Computed values

crystal; space group; system; functional; nearest-neighbor F-Ga distance (charge state -2) [Å]; distance of the F atom from the lattice site, charge -2 [Å]
zinc-blende GaP; F-43m; F on P's site; DFT-r2SCAN; 1.91; 1.32